DFT results

* freestanding (100)-oriented HfO2 thin film 6 cation layers thick, cut from the ferroelectric orthorhombic Pca2_1 phase, polarization axis c, -1.5% applied biaxial strain, adsorbate-free: HSE06 on r2SCAN+rVV10 geometries (remark: not checked against measurements; the k-mesh can miss a band edge) electron affinity (from the bulk band edge, mean of both faces) 2.75 eV